rSCAN run on cubic AlIn3N4 [Pm-3m, No. 221] (remark: doubtful: the cell and its end members may not have kept one structure) finished: ΔE_mix vs. Fm-3m InN and Fm-3m AlN = 209.1 meV/atom